First-principles data

Ag1 Zn2 Zr1 (Cmcm) by r2SCAN meta-GGA => plasma frequency 3.81 eV, rms Fermi velocity 3.91 ×10⁵ m/s, resistivity times mean free path 15.0 ×10⁻¹⁶ Ω m², lowest plasma frequency 3.51 eV, highest plasma frequency 4.01 eV, resistivity times mean free path along best axis 14.5 ×10⁻¹⁶ Ω m²
Co5 Ga1 (C2/m) by r2SCAN meta-GGA => plasma frequency 5.70 eV, rms Fermi velocity 4.42 ×10⁵ m/s, resistivity times mean free path 9.74 ×10⁻¹⁶ Ω m², lowest plasma frequency 5.22 eV, highest plasma frequency 6.13 eV, resistivity times mean free path along best axis 8.14 ×10⁻¹⁶ Ω m²
Ca2 Pt1 Sn3 (Cm) by r2SCAN meta-GGA => plasma frequency 3.05 eV, rms Fermi velocity 4.61 ×10⁵ m/s, resistivity times mean free path 27.1 ×10⁻¹⁶ Ω m², lowest plasma frequency 2.58 eV, highest plasma frequency 3.43 eV, resistivity times mean free path along best axis 21.1 ×10⁻¹⁶ Ω m²
Ga3 Ru1 Sn2 Y3 (P6̄2m) by r2SCAN meta-GGA => plasma frequency 1.86 eV, rms Fermi velocity 3.11 ×10⁵ m/s, resistivity times mean free path 52.3 ×10⁻¹⁶ Ω m², lowest plasma frequency 1.52 eV, highest plasma frequency 2.02 eV, resistivity times mean free path along best axis 45.1 ×10⁻¹⁶ Ω m²
Ba3 Bi7 Pd2 (Cmmm) by r2SCAN+rVV10 => plasma frequency 3.61 eV, rms Fermi velocity 5.12 ×10⁵ m/s, resistivity times mean free path 20.8 ×10⁻¹⁶ Ω m², lowest plasma frequency 1.73 eV, highest plasma frequency 4.34 eV, resistivity times mean free path along best axis 15.2 ×10⁻¹⁶ Ω m²
Cu1 I8 Mn3 (C2/m) by r2SCAN+U+rVV10 => plasma frequency 0.81 eV, rms Fermi velocity 1.82 ×10⁵ m/s, resistivity times mean free path 152 ×10⁻¹⁶ Ω m², lowest plasma frequency 0.60 eV, highest plasma frequency 1.05 eV, resistivity times mean free path along best axis 88.5 ×10⁻¹⁶ Ω m²
Ag4 Al2 Sr3 (C2/m) by r2SCAN meta-GGA => plasma frequency 3.15 eV, rms Fermi velocity 4.27 ×10⁵ m/s, resistivity times mean free path 23.9 ×10⁻¹⁶ Ω m², lowest plasma frequency 2.42 eV, highest plasma frequency 3.89 eV, resistivity times mean free path along best axis 16.0 ×10⁻¹⁶ Ω m²
Pd1 Sn8 Sr2 (P4/mmm) by r2SCAN meta-GGA => plasma frequency 3.89 eV, rms Fermi velocity 6.34 ×10⁵ m/s, resistivity times mean free path 22.8 ×10⁻¹⁶ Ω m², lowest plasma frequency 3.82 eV, highest plasma frequency 4.03 eV, resistivity times mean free path along best axis 21.0 ×10⁻¹⁶ Ω m²
Co1 Ga5 Y3 (P6̄2m) by r2SCAN meta-GGA => plasma frequency 2.95 eV, rms Fermi velocity 4.31 ×10⁵ m/s, resistivity times mean free path 25.8 ×10⁻¹⁶ Ω m², lowest plasma frequency 2.84 eV, highest plasma frequency 3.01 eV, resistivity times mean free path along best axis 25.4 ×10⁻¹⁶ Ω m²
Cu2 Te3 Zr1 (P2₁/m) by r2SCAN+rVV10 => plasma frequency 0.31 eV, rms Fermi velocity 1.87 ×10⁵ m/s, lowest plasma frequency 0.08 eV, highest plasma frequency 0.51 eV, resistivity times mean free path along best axis 439 ×10⁻¹⁶ Ω m²
Cm₂SiI₂ (P3̄m1) by r2SCAN+rVV10 => plasma frequency 1.40 eV, rms Fermi velocity 4.55 ×10⁵ m/s, resistivity times mean free path 128 ×10⁻¹⁶ Ω m², lowest plasma frequency 0.26 eV, highest plasma frequency 1.71 eV, resistivity times mean free path along best axis 86.3 ×10⁻¹⁶ Ω m²
CaCuGa (Imm2) by r2SCAN meta-GGA => plasma frequency 3.89 eV, rms Fermi velocity 4.65 ×10⁵ m/s, resistivity times mean free path 17.0 ×10⁻¹⁶ Ω m², lowest plasma frequency 3.01 eV, highest plasma frequency 4.49 eV, resistivity times mean free path along best axis 14.2 ×10⁻¹⁶ Ω m²